{"compound": "amorphous HfO2 with 6.7 OH per nm²", "system": "reaction O-H* + Hf(OiPr)4 → O-Hf(OiPr)3* + iPrOH (Hf(OiPr)4 = tetraisopropoxohafnium) at a full inhibitor layer of bis(dimethylamino)dimethylsilane (bound by SiMe2(NMe2)2 + H* → SiC4H12N* + C2H7N; 1.7 per nm²), less one molecule per cell,, 1.19 nm² cell, gas at 10 Pa", "method": "transition-state theory on optB88-vdW//r²SCAN+rVV10", "remark": "not checked against measurements; crowded by its periodic images; one patch of a glass that a learned potential made; with estimated vibrations", "log10(r_net / s⁻¹) per site at 150 °C, competing reactions neglected": 4.1, "log10(r_net / s⁻¹) per site at 250 °C, competing reactions neglected": 4.1, "log10(r_net / s⁻¹) per site at 350 °C, competing reactions neglected": 4.0}
{"compound": "clean ruthenium (0001) surface", "system": "reaction [C4H9S]* + Ru(acac)2(CO)2 → [C4H9S]Ru(acac)2(CO)* + CO (Ru(acac)2(CO)2 = bis(acetylacetonato)dicarbonylruthenium) at a full inhibitor layer of butanethiol (bound by BuSH → C4H9S* + ½ H2; 5.7 per nm²), less one molecule per cell,, supercell area 1.57 nm², p_gas = 10 Pa", "method": "transition-state theory on optB88-vdW//r²SCAN+rVV10", "remark": "not checked against measurements; from a constrained structure, not a true saddle; the final products' energy is unknown; with estimated vibrations", "log10(r_net / s⁻¹) per site at 150 °C, competing reactions neglected": -47.2, "log10(r_net / s⁻¹) per site at 250 °C, competing reactions neglected": -38.9, "log10(r_net / s⁻¹) per site at 350 °C, competing reactions neglected": -33.2}
{"compound": "clean copper (110) surface", "system": "reaction Ru(tmm)(CO)3 → Ru(CO)3* + tmm* (Ru(tmm)(CO)3 = tricarbonyl(trimethylenemethane)ruthenium) at a full inhibitor layer of (dimethylamino)trimethylsilane (bound by SiMe3(NMe2) → SiC5H14N* + ½ H2; 1.9 per nm²), less one molecule per cell,, slab cell with a surface area of 1.08 nm²", "method": "optB88-vdW//r²SCAN+rVV10", "remark": "not checked against measurements", "reaction energy from the separated reactants to the adsorbed products [eV]": -1.80}
{"compound": "amorphous SiO2 with 4.1 OH per nm²", "system": "HfCl4 adsorbed on a full inhibitor layer of (dimethylamino)dimethyl(3,3,3-trifluoropropyl)silane (bound by SiMe2(C2H4CF3)(NMe2) + H* → SiC5H10F3* + C2H7N; 2.1 per nm²), less one molecule per cell,, 1.45 nm² cell", "method": "r²SCAN+rVV10", "remark": "not checked against measurements; one patch of a glass that a learned potential made; the slab has a lower form", "molecular E_ads, negative for exothermic adsorption [eV]": -0.92}
{"compound": "bare TiN(100)", "system": "reaction Ru(EtCp)2 → C14H17Ru* + H* (by C-H scission, on the surface's metal atoms; Ru(EtCp)2 = bis(ethylcyclopentadienyl)ruthenium) at a full inhibitor layer of (dimethylamino)dimethyl(octyl)silane (bound by SiMe2(nOct)(NMe2) → SiC12H28N* + ½ H2; 1.1 per nm²), 1.78 nm² cell, gas at 10 Pa", "method": "transition-state theory on optB88-vdW//r²SCAN+rVV10", "remark": "not checked against measurements; assumes that the H is carried off; its electronic state is in doubt; with estimated vibrations", "log10(r_net / s⁻¹) per site at 150 °C, competing reactions neglected": -11.4, "log10(r_net / s⁻¹) per site at 250 °C, competing reactions neglected": -9.4, "log10(r_net / s⁻¹) per site at 350 °C, competing reactions neglected": -8.1}
{"compound": "clean tungsten (110) surface", "system": "reaction Hf(NMe2)4 → C8H23HfN4* + H* (by C-H scission; Hf(NMe2)4 = tetrakis(dimethylamido)hafnium) at a full inhibitor layer of tris(dimethylamino)(methyl)silane (bound by SiMe(NMe2)3 → SiC5H15N2* + C2H6N*; 1.3 per nm²), less one molecule per cell,, supercell area 1.48 nm², p_gas = 10 Pa", "method": "transition-state theory on optB88-vdW//r²SCAN+rVV10", "remark": "not checked against measurements; with estimated vibrations", "kB T² d ln k/dT for the reaction from the adsorbed state at 250 °C [eV]": 0.39, "log10 k_fwd (k_fwd in s⁻¹, adsorbed reactant) at 250 °C": 9.3, "common logarithm of the rate coefficient for the reverse process (per second) at 250 °C": 4.0, "log10 of the reactive sticking coefficient at 250 °C": 0.0}